First-principles data

Within r²SCAN+rVV10, the etch step (*O)TiF3 + H2O(g) → *OH + TiF3(OH)(g) (H2O breaking the last Ti-O back bond; once the site has reacted with 2 HF; Ti in place of the reacting Si atom; the site also has a dative bond to *OH) on α-cristobalite SiO2(101) with 4.9 single silanols per nm² (1.63 nm² cell) (remark: not checked against measurements) is found to have an adsorption energy before reaction (negative if bound) of -0.62 eV, a reaction energy (from the separated reactants to the separated products) of 0.83 eV, a reaction energy (from the separated reactants to the separated products, at the best site found) of 0.76 eV, a reaction energy (from the separated reactants to the adsorbed products, before desorption) of -0.35 eV and a desorption energy of the gaseous product of 1.18 eV.

The reaction C2H2(g) → C2H2* (addition to dangling bonds; one C atom bonds to each site) at the two atoms of one dimer (bare Si and bare Si) on otherwise Cl-terminated Si(001)-(2×1) (2.36 nm² cell) was studied in HSE06-D3(BJ)//r²SCAN+rVV10 with a ωB97M-V cluster correction (remark: not checked against measurements), where its adsorption energy before reaction (negative if bound) equals -0.74 eV and its reaction energy (from the separated reactants to the product) equals -3.24 eV.

Within HSE06-D3(BJ)//r²SCAN+rVV10 with a ωB97M-V cluster correction, the etch step (*Ge)SiBr3 + Br(g) → *Ge• + SiBr4(g) (Br• breaking the last Si-Ge back bond, from the Si side) on Ge(111) with one H bonded to every outermost Ge atom (1.25 nm² cell) (remark: not checked against measurements; its electronic state is in doubt; the gas has taken charge in one state, which semilocal DFT tends to put too low; without the halogen atom's spin-orbit coupling) is found to have an adsorption energy before reaction (negative if bound) of -0.20 eV.